Calculated properties

HSE06 hybrid DFT predicts that a Mg-for-Zn substitution in Al₃Ru₂Zn (P4/mmm) (1-in-4 replacement) has a density of states within about 0.4 eV of the Fermi level of 0.223 states/eV per atom.
rVV10 predicts that BrNb₂Pt₂S₇ (P3m1) (middle dopant pair) (remark: doubtful: the average over energy may be far from the value at the Fermi level itself, and can even change the other way) has a density of states within about 0.4 eV of the Fermi level of 0.441 states/eV per atom.